With r2SCAN meta-GGA, we obtain for Ba4N2FI [R-3m] (on the lattice of Ba4N2FBr) a lowest optical phonon at the zone centre (negative if imaginary) of 33.29 cm⁻¹.
With DFT-LDA, we obtain for Ge2Sn5Si [Cmm2] a lowest optical phonon at the zone centre (negative if imaginary) of 45.54 cm⁻¹.
Calculations on Si4CGe3 [P3m1] with r2SCAN meta-GGA yield a lowest optical phonon at the zone centre (negative if imaginary) of 65.46 cm⁻¹.
Calculations on 2H-YCuO2 [P63/mmc] with DFT (PBEsol) yield a lowest optical phonon at the zone centre (negative if imaginary) of 37.48 cm⁻¹, a mean electronic relative permittivity of 5.066, a long-wavelength refractive index (mean over directions) of 2.251 and a birefringence (extraordinary less ordinary index) of -0.133.